Computed values

Q: What does LDA give for Pd2AgCu2In (P-6m2) (at 8 GPa)?
A: The density of states within about 0.2 eV of the Fermi level is 0.344 states/eV per atom.

Q: What does r2SCAN+rVV10 give for MoSn2S2Se4 (P3m1) (at 1.5 GPa)?
A: The density of states within about 0.2 eV of the Fermi level is 0.172 states/eV per atom.

Q: What does BEEF-vdW give for Fe3Co2 (C2/c)?
A: The density of states within about 0.2 eV of the Fermi level is 1.623 states/eV per atom.

Q: What does HSE06 give for the Mo-Au compound MoAu8 (I4/mmm)?
A: The density of states within about 0.2 eV of the Fermi level is 0.367 states/eV per atom, the spin polarisation near the Fermi level is -13.57 % and the largest spin moment on one atom is 2.924 μB.

Q: What does r2SCAN give for Ta8Re (I4/mmm)?
A: The density of states within about 0.2 eV of the Fermi level is 0.996 states/eV per atom, the shear modulus (Hill average) is 83.08 GPa, the Young's modulus (Hill average) is 221.2 GPa, the elastic constant C11 is 328.5 GPa, the elastic constant C12 is 165.7 GPa and the elastic constant C13 is 160.2 GPa.

Q: What does PBEsol give for ordered ZrSi0.5Ge0.5 (Fm-3m) (under 12 GPa)?
A: The density of states within about 0.2 eV of the Fermi level is 1.264 states/eV per atom and the mean Fermi velocity is 3.554 10⁵ m/s.

Task: estimate the r2SCAN result for niobium boride (Nb3B4) (Immm) (uniaxially strained by +2.4% along [100]).
Answer: density of states within about 0.2 eV of the Fermi level 0.276 states/eV per atom, energy relative to the unstrained cell 9.087 meV/atom and uniaxial stress, positive in tension 11.51 GPa

Q: What does vdW-DF give for titanium telluride (Ti5Te4) (I4/m) (+1.6% (100) biaxial strain)?
A: The density of states within about 0.2 eV of the Fermi level is 0.832 states/eV per atom.

Task: estimate the vdW-DF3-opt1 result for tantalum tungsten vanadium carbide (TaWV2C4) (C2/m).
Answer: density of states within about 0.2 eV of the Fermi level 0.439 states/eV per atom

Q: What does vdW-DF2 give for the Co-Cu-Al compound Co5CuAl4 (P4/mmm) (under 5 GPa)?
A: The density of states within about 0.2 eV of the Fermi level is 0.637 states/eV per atom and the largest spin moment on one atom is 0.000 μB.

Q: What does BEEF-vdW give for hafnium bismuth antimonide (HfBi2Sb) (Cmc21)?
A: The density of states within about 0.2 eV of the Fermi level is 0.486 states/eV per atom.

Task: estimate the WC result for the Zr-Au compound ZrAu3 (Pmmn).
Answer: density of states within about 0.2 eV of the Fermi level 0.504 states/eV per atom